* cubic Ta7Ni intermetallic (No. 229): PET-OMat-S (machine-learned potential) shear modulus (Hill average) 39.84 GPa, Young's modulus (Hill average) 111.8 GPa, elastic constant C11 250.2 GPa, elastic constant C12 164.7 GPa, elastic constant C44 38.01 GPa, Poisson's ratio (Hill average) 0.404